Simulation summary

At the GGA-PBEsol level, Sr3LaO4 [Pm-3m] shows a bulk modulus B of 107 GPa.
According to Boltzmann equation in r²SCAN, BaHgGeTe4 [Ama2] (temperature: 300) has an avg. lattice thermal conductivity (LTC) at 300 K with the r2SCAN meta-GGA of 0.46 W/m·K, a smallest eigenvalue of the κ_L tensor at 300 K (r2SCAN-BTE) of 0.38 W/m·K, an anisotropy factor κ_lat(max)/κ_lat(min) at T = 300 K from the BTE with the r2SCAN meta-GGA of 1.34, a mean phonon Γ/ω at 300 K (r2SCAN BTE) of 5.57 % and a relative coherence contribution to the lattice thermal conductivity at 300 K (BTE, r2SCAN) of 21.21 %.
According to r²SCAN+rVV10, CsAgTe [P6_3/mmc] has a crystallographic density D_x of 5.55 g/cm3, an E_compound − E_competing phases of -31 meV per atom and a cohesive energy of the solid of 2.91 eV atom⁻¹.
According to r²SCAN, ZnRuO4 [P2/c] has a magnetic moment of 0.00 μB per atom.
According to r²SCAN+U, Bi2FeGaO6 [R3] has a crystallographic density D_x of 8.58 g/cm3 and an E_compound − E_competing phases of 36 meV per atom.
At the HSE level, Hg13Cd2As8Cl12 [P21/c] shows a calculated band gap of 2.52 eV.
According to BSE on r²SCAN, gamma-S [P2/c] has a sulfur K-edge XANES linear dichroic signal of 0.75 Mb and a BSE core-exciton binding energy of the first S K-edge peak of 2.1 eV.
At the r²SCAN+D4 level, the (10-1) surface of TiSe7 [P21/m] shows a surface formation energy of 0.15 J/m^2.
At the r²SCAN level, Rb2TaSbO6 [Fm-3m] (temperature: 300) shows a lattice contribution to the c-axis thermal conductivity at 300 K from Boltzmann transport theory at the r2SCAN level of 15.39 W/m·K.
At the r²SCAN+rVV10 level, LiMg4Pd4GeSb3 [Pmm2] shows an E_compound − E_competing phases of 20 meV per atom.
According to GGA-PBEsol, KHg [P-1] has a smallest principal value of the phonon-limited resistivity tensor at 300 K of 30.67 μΩ·cm, an electrical resistivity anisotropy ratio (max/min) of 2.52, a phonon-limited electrical resistivity at 77 K from the Ziman formula of 11.01 μΩ·cm, a temperature coefficient of the phonon-limited resistivity at 300 K of 0.336 % per K, a Drude scattering time τ at 300 K of 14.4 fs and a Drude plasma frequency ω_p from PBEsol of 2.74 eV.
According to r²SCAN, AcBr3 [R-3c] has a crystallographic density D_x of 4.72 g/cm3, an E_compound − E_competing phases of 127 meV per atom and a cohesive energy of the solid of 4.15 eV atom⁻¹. Experiment gives AcBr3 (P63/m) a density of 5.85 g/cm³ (298 K).
At the Boltzmann equation in PET-OMat, on a structure that the potential relaxed and DFT didn't level, KFeS2 [C2/c] (temperature: 300) (remark: without scattering by spins) shows a directionally averaged lattice contribution to the thermal conductivity at 300 K (MLFF + BTE) of 1.22 W/m·K, a lattice thermal conductivity (LTC) along the highest-LTC direction, MLFF-based BTE, 300 K of 2.64 W/m·K, a smallest principal value of the MLIP-based BTE lattice thermal conductivity tensor at 300 K of 0.49 W/m·K, a max-to-min anisotropy ratio of the phonon thermal conductivity at 300 K from BTE calculations with a machine-learned force field of 5.41, a mean phonon thermal conductivity κ_ph at 300 K for isotopically pure material (Boltzmann transport, machine-learned force field) of 1.23 W/m·K and an aa component of the lattice thermal conductivity tensor at 300 K (phonon Boltzmann equation, ML interatomic potential) of 0.83 W/m·K.
At the r²SCAN level, CaTeO3 (0 0 1) [Pnma] shows a surface formation energy of 0.42 J/m^2.
According to r²SCAN, of the electrons alone, at long wavelengths, Ca2Al2O5 [Ima2] has a birefringence Δn of 0.011 and a refraction index of 1.792.
According to HSE, Ag2SiSeS2 [Cmc2_1] has a calculated band gap of 2.16 eV.